[CCSD(T)//ωB97X-D3(BJ)] the gas-phase ion-pair formation e⁻ + AsF2 → AsF⁺ + F⁻ + e⁻ (remark: not checked against measurements): thermochemical onset at 0 K = 10.52 eV
[r2SCAN ΔSCF on r2SCAN+rVV10 geometries] α-cristobalite SiO2(101) with 4.9 single silanols per nm², C atom (in C13H17HfO; bonded to 3 H and O) of the adsorbed product of the step O-H* + Hf(MeCp)2Me(OMe) → O-Hf(MeCp)2(OMe)* + CH4, coverage 0.61 per nm² (remark: not checked against measurements; the product may have lower forms): core-level C 1s binding-energy shift (relative to C bonded to 3 H and O in gaseous Hf(MeCp)2Me(OMe)) = 0.27 eV, initial-state part of the C 1s shift (relative to C bonded to 3 H and O in gaseous Hf(MeCp)2Me(OMe)) = 0.89 eV, final-state (screening) part of the C 1s shift (relative to C bonded to 3 H and O in gaseous Hf(MeCp)2Me(OMe)) = -0.62 eV
[rev-vdW-DF2] iodine transfer from adsorbed SiCl3I to the Si-terminated TiSi(210) surface (b < c < a setting) to form adsorbed SiCl3: stretched Si-I bond length in the TS geometry (bond breaking) = 2.57 Å, imaginary frequency of the transition state (magnitude, rigid slab) = 43 cm-1, net atomic Bader charges summed over the adsorbate in the transition state = -0.19 e, zero-point vibrational energy correction to the forward reaction barrier = -0.02 eV
[transition-state theory on CCSD(T)//PBE0-D3(BJ)] the gas-phase reaction InH2(SH) → InH + H2S (remark: not checked against measurements): log10 of the high-pressure-limit rate constant in s⁻¹ at 200 °C = -7.6, log10 of the high-pressure-limit rate constant in s⁻¹ at 300 °C = -3.9, log10 of the high-pressure-limit rate constant in s⁻¹ at 400 °C = -1.2
[r2SCAN with semicore states] amorphous phase of In-Ga-Zn-O with 1:1:2 cation stoichiometry, Zn atom (bonded to 4 O at 1.90 to 2.23 Å), defect-free quenched configuration #3 (remark: such values missed their lab check; a learned potential made the glass; the sign means little, as η is near 1): ⁶⁷Zn quadrupolar coupling constant C_Q = -34.0 MHz
[scalar-relativistic ωB97M-V] single gas-phase pair of neutral Ti and Os atoms, pair energy minus the sum of the isolated-atom energies, lowest state found (remark: not checked against measurements; lacks spin-orbit coupling, which matters here): V(r = 1 Å) = 127.3 eV, V(r = 1.1 Å) = 74.06 eV, V(r = 1.2 Å) = 41.73 eV, V(r = 1.3 Å) = 22.01 eV, V(r = 1.4 Å) = 10.21 eV, V(r = 1.5 Å) = 3.411 eV
[harmonic transition-state theory on r2SCAN+rVV10//rev-vdW-DF2] surface reaction NH3_ads + O_ads → NH2_ads + OH_ads on Si-terminated TaSi2(10-12) (remark: the same calculation in rev-vdW-DF2 missed its lab check on barriers; the surface itself rearranges; the barrier may be too low, as DFT didn't follow the whole path): log10(kf/s⁻¹) at 200 °C, per site at unit coverages = 5.8, log10(kf/s⁻¹) at 300 °C, per site at unit coverages = 6.9, log10(kf/s⁻¹) at 400 °C, per site at unit coverages = 7.7
[ωB97M-V//ωB97X-D3(BJ)] gas-phase dissociative ionization e⁻ + Al(NEtMe)2 → Al(NEtMe) + NEtMe⁺ (rearranged) + 2 e⁻ (remark: not checked against measurements): thermochemical onset at 0 K = 6.98 eV
[DD-PBE0 on HSE06 geometries] w-aluminum nitride, oxygen–vacancy defect pair (O_N–Vac_N), charge +1, spin 1/2, about Cs symmetry, nucleus: Al with 3 N at 1.87 to 1.90 Å, 3.1 Å from the atom with the most spin, mean of 2 alike (remark: the isotropic part lacks core polarization): isotropic component of the aluminum-27 hyperfine interaction = 147 MHz, ²⁷Al anisotropic hyperfine constant b (A∥ = a + 2b) = 12.6 MHz
[r2SCAN+rVV10] HfO2 (Pca2₁) doped with Ce at 3.12% of the cation sublattice, cell and ions relaxed to zero stress, single Hf31CeO64 SQS cell (remark: not checked against measurements): mean electronic dielectric constant = 4.81
[RPBE-D3//r2SCAN+rVV10] ZnEt2 adsorbed on hydroxylated β-Ga2O3(010), with 5.8 terminal OH and 5.8 bridging OH per nm², molecularly adsorbed at 0.73 per nm² (remark: not checked against measurements): adsorption energy, negative when adsorption is favourable = -0.89 eV
[optB88-vdW//rev-vdW-DF2] reaction Ti(Cp)* → Ti(cyclo[CCHCHCHCH])* + H* on Al-terminated Al3Ti(110) (remark: the same calculation in rev-vdW-DF2 missed its lab check): intrinsic activation energy of the surface step, from the adsorbed reactant = 1.76 eV
[r2SCAN+rVV10//rev-vdW-DF2] surface reaction CpAl(N(CH3)2)2(ads) → CpAl(N(CH3)2)(ads) + N(CH3)2(ads) on Al/Rh-terminated RhAl(110) (remark: this method puts whole depositions too far uphill): ΔE of reaction with adsorbates at infinite separation = 0.21 eV
[HISS] monoclinic IGZO [P2/m], lithium–vacancy defect pair (Li_Zn–Vac_O), ordered-cation model, O site with local environment In×3, Zn×1, mean 2.12 Å, N↑ − N↓ equivalent to 1 μB at q = 0 and 0 μB at q = -1 (remark: one charge is never the lowest (negative U); this method missed its lab check): acceptor ionization energy (0/-1) = 3.53 eV, Ec − ε(0/-1) = 0.51 eV
[r2SCAN+rVV10] otherwise hydrogen-covered silicon (110) face, band of the Si-H stretch of SiH bonded to three Si (one mode per cell) at the reacting site before the step SiH2Cl* → SiH* + HCl(g) (at two bonded surface atoms (Ge-SiH2Cl and Ge-H)), 1.3 nm² supercell (remark: not checked against measurements; this method's intensities are noisy on Si and Ge, and weak ones by twofold or more): infrared intensity per cell for polarization perpendicular to the surface = 11 km/mol
[r2SCAN+rVV10] Si2H6 adsorbed on the clean Ru(0001) surface, coverage 0.99 per nm², reacted: split into Si2H2 (on Ru) and 4 × H (on Ru), 4 Si-H bonds opened: ΔWF on adsorption = -0.39 eV
[harmonic transition-state theory on optB88-vdW//rev-vdW-DF2] the reaction CH3N(CH2)CH3* → CH3N(CH2)CH2* + H* on Mo(110) (remark: the same calculation in rev-vdW-DF2 missed its lab check on barriers): base-10 logarithm of the forward reaction rate constant in s⁻¹ at 200 °C = 6.5, base-10 logarithm of the forward reaction rate constant in s⁻¹ at 300 °C = 7.6, base-10 logarithm of the forward reaction rate constant in s⁻¹ at 400 °C = 8.4, common logarithm of the rate constant of the back reaction in s⁻¹ per site, at 300 °C and unit coverages = 3.0
[transition-state theory on rev-vdW-DF2//r2SCAN+rVV10] amorphous Al2O3 surface with an OH density of 7.2 nm⁻², reaction [C2H3O2]* + AlMe3 → Me* + [C2H3O2]AlMe2* (AlMe3 = trimethylaluminium) at a full inhibitor layer of acetic acid (bound by AcOH + OH* → C2H3O2* + H2O; 5.4 per nm²), 10 Pa gas pressure, 1.11 nm² cell (remark: not checked against measurements; from a constrained structure, not a true saddle; one patch of a glass that a learned potential made; the product can fall back, so it assumes a further step that takes 1 s; the reference layer relaxed to a lower form; the slab has a lower form; with estimated vibrations): log10 of the net rate per site in s⁻¹ at 150 °C, ignoring competing reactions = -21.0, log10 of the net rate per site in s⁻¹ at 250 °C, ignoring competing reactions = -19.8, log10 of the net rate per site in s⁻¹ at 350 °C, ignoring competing reactions = -19.0
[HSE06 on r2SCAN geometries] InGaZnO4 (R3m) with Al on 25% of the Ga sites (3.1×10²¹ cm⁻³), crystal with Ga and Zn in separate layers, periodic array of neutral dopants, at the undoped r2SCAN lattice, no spin-orbit coupling (remark: not checked against measurements): Ω_cell × rms electron–dopant matrix element Mkk′ for k and k′ 1.12 Å⁻¹ apart at 2.69 eV from the band edge = 21 eV Å³
[r2SCAN+rVV10] H2O at the β-Si3N4(0001) surface with F and NH densities of 6.0 and 6.0 per nm², molecularly adsorbed at 0.67 per nm²: net atoms-in-molecules (Bader) charge on the adsorbate = 0.03 e, vacuum-level change caused by the adsorbate = -0.36 eV
[rev-vdW-DF2] Ir(211) bearing an acac adlayer, 1.82 nm² cell, acac: acetylacetonate (remark: lies above a mixture of thinner and denser layers in rev-vdW-DF2): φ (coverage 3.3 nm⁻²) = 3.70 eV, mean atoms-in-molecules (Bader) net charge per adsorbate at 3.3 per square nanometre = -0.48 e
[r2SCAN+rVV10] rutile TiO2/HfO2 (100) superlattice, 3 + 3 cation layers per period, relaxed at zero stress, P2 (remark: not checked against measurements): VBM O fraction = 0.99, fractional contribution of titanium to the conduction band edge = 0.93, fractional contribution of oxygen to the conduction band edge = 0.05
[HSE06-D3(BJ)//r2SCAN+rVV10] bare (100) facet of CaO, surface unit cell of 1.37 nm²: vacuum-referenced valence-band maximum (VBM) of the slab = -4.85 eV, LUMO level of the slab relative to vacuum = -0.83 eV
[r2SCAN] bixbyite indium oxide [Ia-3], fluorine–hydrogen defect pair (F_i–H_i), charge 0, C1 symmetry, local vibrational mode: the 4th highest of 6, mostly of atoms other than the defect's H and F (remark: its lab check passed, but had no case like this): wave number within the harmonic approximation = 689 cm-1, ¹⁸O-labelled mode wavenumber in the harmonic approximation (label replacing one ¹⁶O at 2.44 Å from the F of the defect) = 664 cm-1
[r2SCAN+rVV10] Al(111) slab, initially bare, with H surface coverage of 10.9 atoms per square nanometre, removal of one surface atom as AlH(g), surface unit cell of 0.83 nm² (remark: not checked against measurements; a rebuilt layer, which a real surface needn't reach; an upper bound): removal energy at the easiest site found, with any ligands taken from the surface = 3.62 eV
[r2SCAN] CdTe [F-43m], in shear on (111) along [1-10], other stresses relaxed: small-strain shear modulus = 10.5 GPa
[binary-encounter-Bethe (BEB) theory on Hartree-Fock orbitals with an ωB97M-V threshold] gaseous Ga(allyl)3, name: tris(allyl)gallium (remark: not checked against measurements): total ionization cross section at an incident electron energy of 10 eV = 0.675 Å², total ionization cross section at an incident electron energy of 12 eV = 1.81 Å², total ionization cross section at an incident electron energy of 15 eV = 4.18 Å², total ionization cross section at an incident electron energy of 20 eV = 9.40 Å², total ionization cross section at an incident electron energy of 30 eV = 17.3 Å², total ionization cross section at an incident electron energy of 50 eV = 23.8 Å²
[LC-ωPBE-D3(BJ)/SMD//B3LYP-D4 with no outer waters] complexation reaction [Al(H2O)6]³⁺ + C6H4O2²⁻ = [Al(C6H4O2)(H2O)4]⁺ + 2 H2O in water, ligand, in any protonation state: catecholate (remark: the same calculation in ωB97M-V/SMD missed its lab check; the method's mean absolute error on like measurements is 8.8 log units): log10 of the association constant at 25 °C = 42.4
[PBEsol] tetragonal P42/nmc phase of ZrO2 with Y (6.25% of cation sites) and Ga (6.25% of cation sites), charge-balanced by vacancies on 3.12% of the O sublattice, cell and ions relaxed to zero stress, single Zr28Y2Ga2O62 SQS cell (remark: not checked against measurements): short lattice constant of the pseudocubic cell = 5.076 Å, intermediate edge length of the pseudocubic cell = 5.113 Å, length of the longest pseudocubic cell edge = 5.115 Å
[optB88-vdW//rev-vdW-DF2] MoO2* → MoO* + O* on the Si-terminated tetragonal MoSi2(112) surface (remark: this method puts whole depositions too far uphill): ΔE of reaction with adsorbates at infinite separation = 0.26 eV
[ωB97M-V//PBE0-D3(BJ)] gas-phase reaction [AlMe2(OMe)]2 → 2 AlMe2(OMe) (remark: not checked against measurements): 298 K dissociation enthalpy = 242.4 kJ/mol, ΔGr at 298 K and 1 bar = 182 kJ/mol, ΔGr at 500 K and 1 bar = 139 kJ/mol, ΔGr at 700 K and 1 bar = 98 kJ/mol
[r2SCAN] amorphous phase of In-Ga-Zn-O with 3:1:2 cation stoichiometry, O atom (bonded to 1 In, 1 Ga and 1 Zn at 1.85 to 2.08 Å) (the lower in coupling of 2 such), defect-free quenched configuration #6 (remark: such values missed their lab check; a learned potential made the glass): ¹⁷O NMR quadrupolar coupling parameter C_Q = 3.97 MHz, ηQ = 0.62